Calculated properties

formula, space group, case, functional, remark, surface energy [J/m²]
trigonal EuZn2PAs (11-20) surface, P3m1, d_slab = 4.1 Å, r2SCAN, doubtful: it includes the strain energy of another functional's geometry, 0.74
hexagonal IrPtAu2 (11-20) surface, P-6m2, d_slab = 5.5 Å, PBE, doubtful: it includes the strain energy of another functional's geometry, 1.38
Hf2TiCN2, Imm2, "(010) surface, 9.0 Å film", r2SCAN, -, 1.62
rock-salt AlAs, Fm-3m, "(001) surface, 13.1 Å film", PET-OMAD-S (machine-learned potential), -, 0.49
ScAl2N3, P-3m1, "(0001) surface, 12.7 Å film", BLYP, doubtful: it includes the strain energy of another functional's geometry, 0.64
tetragonal IrPdGe (1 0 0) surface, P4/nmm, d_slab = 3.9 Å, PBEsol, doubtful: it includes the strain energy of another functional's geometry, 1.67
orthorhombic HfZrSi2 (0 1 0) surface, Pmc21, d_slab = 10.5 Å, PBE, doubtful: it includes the strain energy of another functional's geometry, 2.29
MgLa2TiO6, P21/c, "(010) surface, 11.1 Å film", PBE, doubtful: it includes the strain energy of another functional's geometry, 1.05